{"compound": "V_O in amorphous In-Zn-O (In:Zn = 5:1 at. ratio)", "system": "structure 4, 174 atoms per cell", "method": "HISS + transition-state theory with r2SCAN prefactors", "remark": "a learned potential made the glass; not checked against measurements; corrected for the glass's own relaxation", "diffusion activation energy of the defect (charge state +2, 100–400 °C) [eV]": 1.71, "log10 of the Arrhenius prefactor of the diffusivity in cm²/s for charge +2 between 100 and 400 °C": -0.1}
{"compound": "interstitial H in amorphous In-Ga-Zn oxide (In:Ga:Zn = 1:2:1)", "system": "mean over samples", "method": "DD-PBE0 + transition-state theory with r2SCAN prefactors", "remark": "a learned potential made the glass; the activation energy is too high, to judge by measurements", "diffusion activation energy of the defect (charge state +1, 100–400 °C) [eV]": 1.31}